Simulation summary

A gain peak (mostly the Mo-H stretch of MoH bonded to three Cl and O) in the infrared difference spectrum (after less before, reacting groups only, field normal to the surface, 20 cm-1 line width) of the step O-MoCl4* + SiH4 → O-MoHCl3* + SiH3Cl (earlier: MoCl5 binds at O-H and loses Cl as HCl) on α-cristobalite SiO2(101) with 4.9 single silanols per nm² (1.6 nm² cell) was studied in r²SCAN+rVV10 (remark: not checked against measurements; noisy force constants; the product may have lower forms), where its per-cell gain in infrared absorption intensity, given as that of one equally tall line equals 4.9 km/mol.
A gain peak (mostly the rock of CH3 bonded to N; the higher in wavenumber of 2 such) in the infrared difference spectrum (after less before, reacting groups only, field normal to the surface, 20 cm-1 line width) of the step HfCp(NMe2)3 → Hf(C5H5)(NMe2)2* + NMe2* on bare Si(100), with buckled dimers (p(2×2)) (1.2 nm² cell) was studied in r²SCAN+rVV10 (remark: not checked against measurements; the product may have lower forms), where its per-cell gain in infrared absorption intensity, given as that of one equally tall line equals 8.1 km/mol.
Within r²SCAN+rVV10, a gain peak (mostly the antisymmetric C-H stretch of CH3 bonded to Pt; the lower in wavenumber of 2 such) in the infrared difference spectrum (after less before, reacting groups only, field normal to the surface, 20 cm-1 line width) of the step Pt(MeCp)Me3 → C9H15Pt* + H* (Pt(MeCp)Me3 dissociates at a C-H bond of the ring's methyl) on Ru(0001), with a quarter layer of O in hcp hollows (2×2) (1.0 nm² cell) (remark: not checked against measurements; the product may have lower forms) is found to have a per-cell gain in infrared absorption intensity, given as that of one equally tall line of 15 km/mol.